Crystal; Space group; Case; Method; Remark; Result
AgZn2AlO4; I-42m, No. 121; Pb_Al, 1/4 substitution; DFT-LDA; doubtful; "net spin magnetization integrated over the cell 0.104 Bohr magnetons; highest spin moment of any atom 0.035 Bohr magnetons"
Ni2SiO4; Fd-3m; Na substituting for Si, 1 in 8; PBEsol+SOC; -; "net spin magnetization integrated over the cell 28.97 Bohr magnetons; highest spin moment of any atom 1.546 Bohr magnetons; largest absolute orbital contribution to an atom's magnetic moment 0.146 Bohr magnetons"
Li2InGaSe4; I-4; Pb substituting for Ga, 1 in 5; vdW-DF-cx; -; "net spin magnetization integrated over the cell 1 Bohr magnetons; highest spin moment of any atom 0.182 Bohr magnetons"
Na2UTeO7; Ama2; Pb substituting for Na (8-fold site), 1 in 8; TASK; -; "net spin magnetization integrated over the cell 0.975 Bohr magnetons; highest spin moment of any atom 0.370 Bohr magnetons"
InNbO3; -; neutral Va_In in a sheet, 30-atom simulation cell; MS0; -; net spin magnetization integrated over the cell 1 Bohr magnetons
NaCuZr2F11; P-1, No. 2; neutral Ar_i, 30-atom simulation cell; r²SCAN+rVV10; -; "net spin magnetization integrated over the cell 2 Bohr magnetons; highest spin moment of any atom 0.812 Bohr magnetons"
TaIr3Al2; P4/mmm, No. 123; Ni_Al, 1/8 substitution; HISS; doubtful; net spin magnetization integrated over the cell 2.185 Bohr magnetons
Mo3S2SeTe3; Cm, No. 8; In_Mo (next to 1 S, 2 Se and 3 Te), 1/15 substitution; DFT-LDA; doubtful; "net spin magnetization integrated over the cell 0.000 Bohr magnetons; highest spin moment of any atom 0.000 Bohr magnetons"
Cs2ZrI3Cl3; Fmm2; Te substituting for Cl (site 2 of 2), 8.33% Te; DFT (PBEsol); -; "net spin magnetization integrated over the cell 1.001 Bohr magnetons; highest spin moment of any atom 0.367 Bohr magnetons"
CdMnBr4; R-3m, No. 166; Au_Mn, 1/4 substitution; BEEF-vdW; -; "net spin magnetization integrated over the cell 16 Bohr magnetons; highest spin moment of any atom 4.483 Bohr magnetons"
Cd2HgZn3S6; P3m1, No. 156; neutral Va_Cd (site 1 of 2), 36-atom simulation cell; r²SCAN+D4; doubtful; "net spin magnetization integrated over the cell 0.221 Bohr magnetons; highest spin moment of any atom 0.166 Bohr magnetons"
Ge2N2O; Cm; Na substituting for Ge, 1 in 12; r2SCAN meta-GGA; -; net spin magnetization integrated over the cell 3 Bohr magnetons
HZn2BO4; P21; Si substituting for B, 25% Si; SOGGA; -; "net spin magnetization integrated over the cell 1 Bohr magnetons; highest spin moment of any atom 0.207 Bohr magnetons"
Bi2Te; P-3m1, No. 164; Mn_Bi (site 2 of 3), 1/24 substitution; DFT-LDA; doubtful: the moment doesn't fit the electron count, so bands are partly filled on this k-mesh; "net spin magnetization integrated over the cell 4.665 Bohr magnetons; highest spin moment of any atom 4.602 Bohr magnetons"
InGa2AlAs4; Pmm2, No. 25; Fe_Ga (site 1 of 2), 1/8 substitution; DFT-LDA; doubtful: the moment doesn't fit the electron count, so bands are partly filled on this k-mesh; "net spin magnetization integrated over the cell 4.159 Bohr magnetons; highest spin moment of any atom 2.962 Bohr magnetons"
ilmenite-type NiTiO3; -; Sc_Ni, 12.5% Sc-doped; r²SCAN-L; not the ground state; "net spin magnetization integrated over the cell 13 Bohr magnetons; highest spin moment of any atom 1.550 Bohr magnetons"